First-principles data

vdW-DF3-opt1 gives La2Cu2GeSn (P-6m2) (remark: doubtful) a mean density of states in a window of roughly ±0.2 eV centred on E_F of 0.489 states/eV per atom.

GGA-PBEsol predicts that Pt2AgZn2 (P4/mbm) has a minimum optical phonon frequency ω_min at the Γ point (imaginary modes negative) of 19.49 cm-1.